Simulation summary

Task: estimate the HSE06 result for the (0 1 0) surface of copper metagermanate (CuGeO3) (P21/c) (10.1 Å film).
Answer: mean distance to the nearest neighbour 1.779 Å, distance between the film's outermost nuclei 10.01 Å and shortest distance between two atoms 1.679 Å

Task: estimate the r2SCAN result for the (110) surface of MoNiAu2 (P4mm) (3.9 Å film).
Answer: mean distance to the nearest neighbour 2.550 Å, distance between the film's outermost nuclei 2.187 Å and shortest distance between two atoms 2.403 Å

Task: estimate the PBEsol result for a slab model of the (0001) surface of NiCo2Ta (about 12 Å thick (on the ordered crystal's own axes), with Cu for the outermost Co).
Answer: mean distance to the nearest neighbour 2.472 Å, height between the outermost atoms 10.48 Å and distance from a replaced site to the nearest atom of the rest of the film 2.558 Å

Q: What does PBEsol give for the (1 1 0) surface of Pd3Co4 (Immm) (10.5 Å film)?
A: The mean distance to the nearest neighbour is 2.460 Å, the distance between the film's outermost nuclei is 8.704 Å and the shortest distance between two atoms is 2.356 Å.

Task: estimate the r2SCAN result for the (11-20) surface of TiTa3C4 (R-3m) (4.7 Å film).
Answer: mean distance to the nearest neighbour 2.148 Å, distance between the film's outermost nuclei 3.212 Å and shortest distance between two atoms 2.091 Å

Task: estimate the PBEsol result for the (1 0 0) surface of Ni3Co (Imm2) (3.7 Å film).
Answer: mean distance to the nearest neighbour 2.301 Å, distance between the film's outermost nuclei 2.285 Å and shortest distance between two atoms 2.194 Å

Q: What does r2SCAN give for the (100) surface of CeRuSi3 (I4mm) (10.4 Å film)?
A: The mean distance to the nearest neighbour is 2.478 Å, the distance between the film's outermost nuclei is 8.384 Å and the shortest distance between two atoms is 2.284 Å.

Task: estimate the PBEsol result for a slab model of the (100) surface of CuAu5 (about 10 Å thick, with Pd for the outermost Au).
Answer: mean distance to the nearest neighbour 2.680 Å, height between the outermost atoms 7.718 Å and distance from a replaced site to the nearest atom of the rest of the film 2.618 Å